Calculated properties

With HSE06, we obtain for the (11-20) surface of BaCdOS (space group P63mc) (8.3 Å film) a surface energy of 0.52 J/m^2.
With r2SCAN, we obtain for the (10-11) surface of Hf4C3 (space group R-3m) (11.3 Å film) a surface energy of 3.42 J/m^2.